First-principles data

[r2SCAN+rVV10] Mn₃PtN (#115), neutral vacancy on the Mn sublattice (site 1 of 2), 40-atom cell, chemical potentials of the pure elements: formation energy = 1.75 eV
[HSE06] Cs₄RhO₄ (#87), (100)-oriented surface, film thickness 8.6 Å (remark: not the ground state): mean NN distance = 2.318 angstrom, separation of the film's two opposite outermost atomic planes = 8.099 angstrom, smallest interatomic separation = 1.875 angstrom
[LDA] AlB2-type YB2 (P6/mmm), Rh substituting for Y, 1 in 8: electronic density of states near the Fermi level (within about 0.4 eV) = 0.278 states/eV per atom
[r2SCAN+rVV10] ordered In₀.₂₅Ga₀.₇₅P₀.₇₅As₀.₂₅ (#38), Ge substitutional on Ga (next to 1 As and 3 P), 1 out of 12 (remark: doubtful): energy of substitution = 1.72 eV
[HSE06] Pb₃SSe₂ (#11): smallest interatomic separation = 3.001 angstrom
[r²SCAN] SrAg₂AlSe₄ (#23), (001)-oriented surface, film thickness 7.8 Å: work function Φ = 6.01 eV
[r2SCAN+D3(BJ)-ATM] In₅GaSe₃S₃ (#8), 2D form, 1L: energy of cleavage = 0.21 J m⁻²
[r2SCAN+SOC] TaTiMoPt (#139): theoretical band gap = 0.00 eV